Compound	Symmetry	Functional	Formation energy [eV per atom]
Ca5LaTe6	C2/m	r²SCAN+rVV10	-1.9
Ni12Pd2Ge7	P-6	r²SCAN	-0.3
MgMnRh4Al2	P4/mmm	r²SCAN	-0.9
CeCm4N5	R-3m	r²SCAN	-1.6